Computed values

amorphous Ru50Ta50 with one Ru atom replaced by Ta, mean over sites by r2SCAN meta-GGA (remark: not checked against measurements; a learned potential made the glass; only 1 site gave a value; sites were chosen for an easy hop of the host's atom) -> binding energy to a neighbouring Ru vacancy (positive if they attract) -0.09 eV
amorphous Ru70Ta30 with one Ru atom replaced by Zr, mean over sites by RPBE on r²SCAN geometries (remark: not checked against measurements; a learned potential made the glass; some hops differ from the host atom's; only 2 sites gave a value; sites were chosen for an easy hop of the host's atom) -> binding energy to a neighbouring Ru vacancy (positive if they attract) 0.91 eV
amorphous Ru46W28N26 with one Ru atom replaced by Au, mean over sites by r2SCAN meta-GGA (remark: not checked against measurements; a learned potential made the glass; only 1 site gave a value; sites were chosen for an easy hop of the host's atom) -> binding energy to a neighbouring Ru vacancy (positive if they attract) 0.65 eV, barrier to hop into a neighbouring Ru vacancy 0.43 eV
amorphous Ru50Ta50 with one Ru atom replaced by Zr, mean over sites by RPBE on r²SCAN geometries (remark: not checked against measurements; a learned potential made the glass; some hops differ from the host atom's; only 1 site gave a value; sites were chosen for an easy hop of the host's atom) -> binding energy to a neighbouring Ru vacancy (positive if they attract) 0.17 eV